Calculations on NaNCO [R3m, no. 160] (under 7.5 GPa) with DFT (PBEsol) yield a lowest q = 0 optical phonon frequency ν_opt (minus sign if imaginary) of 165.0 cm^-1.
With DFT (PBEsol), we obtain for 2H-InCuO2 [P6_3/mmc, no. 194] a highest Gamma-point phonon wavenumber of the calculated cell of 710.3 cm^-1.
Calculations on PbSe2 [Pa-3] (+1.2% biaxial strain in the (111) plane) with HSE06 hybrid DFT (remark: without LO-TO splitting) yield a maximum zone-center phonon frequency (no LO-TO splitting) of 281 cm^-1.
Calculations on Hf2PtS6 [P-3m1, no. 164] (+2% [11-20] uniaxial strain, lateral dimensions fixed) with r2SCAN+D3(BJ) (remark: without LO-TO splitting) yield a maximum zone-center phonon frequency (no LO-TO splitting) of 335 cm^-1.